Simulation summary

monoclinic Sc2CuC2 (space group No. 12) by PET-OMat-S (machine-learned potential) (remark: doubtful: it relaxed to a cell whose proportions differ from the given one's by over 8%) -> wavenumber of the lowest-lying optical phonon at the Brillouin zone centre (negative if imaginary) 95.19 1/cm
rhombohedral Be2Cd3Se2Te3 (space group No. 160) by GGA-PBEsol -> hole effective mass mh* harmonically averaged over directions 0.236 m_0
hexagonal LaCu2Ga (space group No. 194) by HSE -> computed energy band gap 0.0 eV
Sn4Si3Ge (space group P3m1), -1.5% biaxial strain in the (0001) plane by HSE -> lattice constant a 4.196 Å, lattice parameter c 13.99 Å, density ρ 4.915 g/cm³, average nearest-neighbour interatomic distance 2.475 Å, shortest Sn–neighbor distance in the first coordination shell 2.578 Å, largest Sn–ligand distance in the first coordination shell 2.836 Å
tetragonal BaSr4Y4 (space group No. 139) by TM (remark: doubtful: it includes the strain energy of another functional's geometry) -> enthalpy of formation 0.3 eV/atom
LaNiAl (space group P-6m2) by optB88-vdW -> atomic volume 22 Å³ per atom
Ca3Ni8In (space group R3m), at 10 GPa by SG4 -> atomic volume 13 Å³ per atom
Ga2B4N5As (space group P3m1), on the lattice of Ga2B4N5P by HSE -> computed energy band gap 0.0 eV
trigonal CaAg2S2 (space group No. 164) by HSE -> conduction-band effective mass 0.21 m_0
cubic Mg2Ge, +2% (111) biaxial strain by HSE -> atomic volume 22 Å³ per atom
orthorhombic B5Al3PSb7 (space group No. 25) by GGA-PBEsol -> atomic volume 21 Å³ per atom
rhombohedral ZnSiO3 (space group No. 155), -1.5% (0001) biaxial strain by GGA-PBEsol -> strain energy 7.007 meV/atom, direction-averaged in-plane stress σip (positive for tension) -8.143 GPa